First-principles data

Compound & Space group & Functional & Volume [Å³/atom] \\
\hline
trigonal magnesium beryllium tantalum oxide (MgBe$_{2}$Ta$_{6}$O$_{11}$) & P$\bar{3}$m1 & r2SCAN & 10.8 \\
rhombohedral barium platinum telluride (Ba$_{4}$PtTe) & R$\bar{3}$m & r2SCAN+rVV10 & 48.8 \\
monoclinic cobalt manganese nitride (Co$_{2}$Mn$_{7}$N$_{9}$) & C2/m & r2SCAN & 8.8 \\
cubic yttrium iron carbide (Y$_{11}$Fe$_{12}$C$_{18}$) & I$\bar{4}$3m & r2SCAN & 12.7 \\
orthorhombic Mg$_{3}$B$_{5}$C & Cmmm & r2SCAN & 9.1 \\
tetragonal zinc gallium telluride (ZnGa$_{2}$Te$_{4}$) & I$\bar{4}$2m & HSE06 & 30.7 \\
orthorhombic LiSr$_{2}$UO$_{4}$N & Cmme & r2SCAN+U & 15.2 \\
monoclinic bismuth titanium oxide (Bi$_{2}$Ti$_{2}$O$_{7}$) & Cc & r2SCANh & 12.9 \\
K12WO6 & Im-3m & r2SCAN & 43.9 \\
cubic ScZrTc$_{4}$ intermetallic & F$\bar{4}$3m & r2SCAN & 16.9 \\
CaNbO3 & Pnma & r2SCAN & 12.2 \\
tetragonal ordered BiOI$_{0.2}$Cl$_{0.8}$ & P4/ncc & r2SCAN+rVV10 & 21.6 \\
monoclinic iron oxide (Fe$_{5}$O$_{6}$) & P2$_{1}$/c & r2SCAN+U & 10.2 \\
cubic tin arsenide (Sn$_{3}$As$_{4}$) & P$\bar{4}$3m & HSE06 & 28.0 \\
MnFe & Pm-3m & r2SCAN & 12.7 \\
tetragonal Cu$_{3}$Zn$_{2}$Ga intermetallic & P4/mmm & PBEsol & 12.6 \\
PtIrO2 & R-3m & SCAN & 12.3 \\
rhombohedral TiNb$_{3}$ intermetallic & R$\bar{3}$m & r2SCAN & 17.8 \\
monoclinic Ag$_{4}$Ni$_{2}$(TeO$_{6}$)(TeO$_{3}$) & Cm & r2SCAN+U & 13.8 \\
Ba7Cd2Zn4Hf4O21 & Cm & r2SCAN & 15.5 \\
rhombohedral nickel cobalt iridium sulfide (Ni$_{2}$CoIr$_{3}$S$_{8}$) & R$\bar{3}$m & r2SCAN & 16.2 \\
BaSrPbSi3O9 & P-1 & r2SCAN & 15.2 \\
trigonal KPrMgCdS$_{4}$ & P3m1 & r2SCAN & 26.3 \\
tetragonal nickel beryllium silicide (Ni$_{4}$Be$_{2}$Si) & I4/mmm & r2SCAN & 9.6 \\